Formula; Symmetry; Case; Method; Remark; Result; experiment
Al3GaP4; P-43m; -; PBE0; -; calculated band gap Eg 3.04 eV; -
Al4CuRu; No. 97; -; PBEsol; -; ΔHf -0.31 eV per atom; -
hcp magnesium metal; No. 194; neutral point defect V_Mg, 36-atom supercell; PBEsol; -; "average nearest-neighbor outward relaxation at the defect site -0.022 Å; maximum displacement of a host atom from its unrelaxed position 0.028 Å"; -
α-tin(001) surface; No. 227; 8.3 Å thick hydrogen-passivated film; revPBE; -; ionization potential 4.93 eV; -
PdCo6(100) surface; No. 12; t_film = 3.9 Å; PBEsol; -; "density of states within about 0.2 eV of the Fermi energy 1.325 states/eV per atom; spin polarisation of the electronic states near the Fermi level -79.56 %; highest spin moment of any atom 1.986 Bohr magnetons"; -
PbSi5C6; No. 156; neutral point defect Si_C (site 2 of 6), pure-element reservoirs, 36-atom supercell; MACE-MPA-0 (machine-learned potential); -; defect formation energy 2.98 eV; -
Sn6CuAu5; No. 164; -; PBE; -; density of states within about 0.4 eV of the Fermi energy 0.335 states/eV per atom; -
NbP; I41md; Zr substituting for Nb, 1 in 18; LDA; doubtful: it includes the strain energy of another functional's geometry; ΔE_sub -0.30 eV; -
ordered GaP0.2As0.4Sb0.4(100) surface; No. 44; t_film = 6.3 Å; PBE; -; "mean nearest-neighbor separation 2.484 Å; slab thickness between the outermost nuclei 4.978 Å; shortest interatomic distance 2.358 Å"; -
antifluorite sodium sulphide(111) surface; -; t_film = 3.8 Å; r2SCAN; -; surface energy γ 0.30 J m-2; -
Pd2Pt3; No. 12; -; PBEsol; without LO-TO splitting; ω_max(Γ) 207 cm⁻¹; -
gamma-silicon nitride; No. 227; -; PBEsol; -; mean electronic dielectric constant ε∞ 5.352; Si3N4 (amorphous): electronic permittivity 4.2